Computed values

With DFT (r2SCAN), we obtain for VNi6Si [#123] a D(E) averaged from about 0.4 eV below to about 0.4 eV above EF of 0.795 states/eV per atom. With DFT-PBEsol, we obtain for the (110) facet of VCr [#74] (d_slab = 9.4 Å) a D(E) averaged from about 0.2 eV below to about 0.2 eV above EF of 1.040 states/eV per atom. Calculations on Zr2NbIn [#123] with rMS-RPBEl (remark: doubtful: it includes the strain energy of another functional's geometry) yield a formation energy of -0.21 eV/atom. With DFT (r2SCAN), we obtain for the N_S defect in CrSnS2 [#2] (site fraction 1/16) (remark: doubtful: it includes the strain energy of another functional's geometry) a substitutional energy of 4.48 eV. Calculations on ordered PtSe0.25S0.75 [#221] with DFT-PBEsol (remark: doubtful: the cell and its end members may not have kept one structure) yield an alloy formation enthalpy from the Fm-3m parent compounds PtS and PtSe of 28.75 meV per atom. Calculations on the V_Nb⁰ defect in BaTi2Nb2O6 [#123] (33-atom host supercell) with hybrid DFT (HSE06) yield a calculated ε(lowest unoccupied) − ε(highest occupied) of 0.000 eV. With DFT (r2SCAN), we obtain for the As_Ge defect in Cr3Ge [#223] (site fraction 1/8) a substitutional energy of 0.02 eV. With PET-OMat-S (machine-learned potential), we obtain for the Pd_Al⁰ defect in Zr3PdNiCuAl3 [#174] (27-atom supercell, referenced to the pure elements) a formation energy E_f of 0.16 eV.